Computed values

- ordered MgS0.25Se0.25Te0.5 (space group P1): DFT-PBEsol relative energy taking the Pm atomic ordering with 46% unlike-species pairs as zero -8.575 meV/atom
- ordered CdS0.5Te0.25Se0.25 (space group Pmm2), Pm-ordered, unlike-pair fraction 62%: TPSS (remark: doubtful: it includes the strain energy of another functional's geometry) relative energy taking the Pm atomic ordering with 46% unlike-species pairs as zero 4.692 meV/atom
- ordered Mg0.5Cd0.25Zn0.25Te (space group Pm), Pm-ordered, unlike-pair fraction 62%: DFT-PBEsol (remark: doubtful: it includes the strain energy of another functional's geometry) relative energy taking the Pm atomic ordering with 46% unlike-species pairs as zero 1.831 meV/atom